First-principles data

tetragonal HfAg [#129] by phonons alone in PBEsol, at 300 K => electron λ_mfp(300 K) 9.4 nm
YbGa2 [P63/mmc] by phonons alone in PBEsol, at 300 K => electron λ_mfp(300 K) 20.7 nm
rhombohedral Pd₃Hg₂S₂ [#166] by phonons alone in PBEsol, at 300 K => electron λ_mfp(300 K) 8.3 nm
rock-salt ThC [#225] by phonons alone in PBEsol, at 300 K => electron λ_mfp(300 K) 4.9 nm
La2ZnGaI [P-6m2] by phonons alone in PBEsol, at 300 K => electron λ_mfp(300 K) 2.7 nm
orthorhombic Au₄SnSb₃ [#44] by phonons alone in PBEsol, at 300 K => electron λ_mfp(300 K) 6.3 nm
YPd2Sn [Fm-3m] by phonons alone in r²SCAN, at 300 K => electron λ_mfp(300 K) 2.3 nm
hexagonal NbP [#187] by phonons alone in PBEsol, at 300 K => electron λ_mfp(300 K) 18.5 nm
orthorhombic Nb₃N₄ [#38] by phonons alone in PBEsol, at 300 K => electron λ_mfp(300 K) 4.8 nm
tetragonal LiZnGa₂ [#123] by phonons alone in PBEsol, at 300 K => electron λ_mfp(300 K) 11.9 nm
hexagonal PtCu [#194] by phonons alone in PBEsol, at 300 K => electron λ_mfp(300 K) 23.4 nm
rock-salt YP by phonons alone in PBEsol, at 300 K => electron λ_mfp(300 K) 29.4 nm